{"formula": "gaseous Ag(Me-amd)⁻", "case": "doublet, rearranged, anion of: (N,N'-dimethylacetamidinato)silver", "xc": "ωB97X-D3(BJ)", "minimum internuclear distance r_min(Ag–N) [Å]": 2.230}